Crystal; Space group; System; Method; Remark; Total spin population on the C atoms [electrons]; Total spin population on the Si atoms [electrons]; Total spin population on the W atoms [electrons]
3C-carborundum; F-43m, no. 216; W replacing Si (WSi), 3C, charge +1, S=1/2, nearly D2d-symmetric; PBEsol on HSE06 geometries; not a gapped ground state in this method; 0.19; 0.29; 0.52